DFT results

Q: What does r2SCAN meta-GGA give for Rh-site Pt in MgRh$_2$ (Fd$\bar{3}$m) (1/16 substitution)?
A: The density of states within about 0.4 eV of the Fermi level is 0.884 states/eV per atom.

Task: estimate the r2SCAN meta-GGA result for a neutral Mg-on-Cu antisite in Mg4Au3Cu (R-3m) (32-atom cell).
Answer: density of states within about 0.4 eV of the Fermi level 0.282 states/eV per atom

Task: estimate the r2SCAN+rVV10 result for Cu-site Li (site 2 of 3) in CoNi$_3$Cu$_4$ (P4mm) (1/16 substitution).
Answer: density of states within about 0.4 eV of the Fermi level 0.648 states/eV per atom, spin polarisation near the Fermi level -53.41 %, net spin moment of the cell 14.6 μB and largest spin moment on one atom 1.993 μB

Q: What does r2SCAN meta-GGA give for neutral vanadium on the Cu site in VCuGa$_2$ (P4/mmm) (32-atom supercell)?
A: The density of states within about 0.4 eV of the Fermi level is 0.392 states/eV per atom.

Task: estimate the vdW-DF2 result for Zn-site Ga in SrPtZn (P6$_3$/mmc) (1/8 substitution) (remark: doubtful).
Answer: density of states within about 0.4 eV of the Fermi level 0.369 states/eV per atom

Task: estimate the DFT (PBEsol) result for Fe-site Co (site 3 of 3) in Fe$_5$Ga$_3$ (Cmmm) (1/20 substitution).
Answer: density of states within about 0.4 eV of the Fermi level 0.921 states/eV per atom, spin polarisation near the Fermi level -58.11 %, net spin moment of the cell 36.56 μB and largest spin moment on one atom 2.284 μB

Task: estimate the HSE06 hybrid DFT result for YCuSi (Pmmm).
Answer: density of states within about 0.4 eV of the Fermi level 0.356 states/eV per atom

Q: What does r2SCAN meta-GGA give for antiperovskite La$_3$InO?
A: The density of states within about 0.4 eV of the Fermi level is 0.669 states/eV per atom.

Q: What does r2SCAN+SOC give for the neutral Sc self-interstitial in Sc$_6$GeSe$_2$S$_3$ (C2/m) (36-atom supercell)?
A: The density of states within about 0.4 eV of the Fermi level is 0.480 states/eV per atom.

Task: estimate the rev-vdW-DF2 result for a neutral S-on-C antisite in MgSc4C2S (P-6m2) (32-atom cell).
Answer: density of states within about 0.4 eV of the Fermi level 0.523 states/eV per atom

Q: What does r2SCAN-L give for Nb-site Pb in NbPdSi (Pnma) (Pb doping level: 25%)?
A: The density of states within about 0.4 eV of the Fermi level is 0.545 states/eV per atom.

Q: What does DFT (PBEsol) give for Ti6VFe2Pt3N3 (C2/m) (remark: doubtful: it relaxed to a cell whose proportions differ from the given one's by over 8%)?
A: The density of states within about 0.4 eV of the Fermi level is 0.830 states/eV per atom, the spin polarisation near the Fermi level is 1.46 %, the largest spin moment on one atom is 0.660 μB and the energy of mixing from Ti2VPtN and Ti2FePtN in the P4/mmm structure is 0.639 meV/atom.

Q: What does BEEF-vdW give for the neutral Au self-interstitial in Au$_{12}$AgZn$_3$ (P4/mmm) (32-atom supercell) (remark: doubtful)?
A: The density of states within about 0.4 eV of the Fermi level is 0.265 states/eV per atom.

Task: estimate the HSE06 hybrid DFT result for a neutral Ge vacancy in Zr$_2$RuGe$_2$ (P4/mbm) (30-atom supercell).
Answer: density of states within about 0.4 eV of the Fermi level 0.385 states/eV per atom

Task: estimate the rVV10 result for Te-site Sb (site 3 of 4) in Nb$_2$MoSe$_2$Te$_4$ (P3m1) (1/16 substitution) (remark: doubtful: the cells may differ in a second way, such as a distortion that only some of them made, so their differences needn't come from the stated change).
Answer: density of states within about 0.4 eV of the Fermi level 0.658 states/eV per atom

Task: estimate the r2SCAN meta-GGA result for Mo-site Ti in rhombohedral MoB$_2$ (1/8 substitution).
Answer: density of states within about 0.4 eV of the Fermi level 0.276 states/eV per atom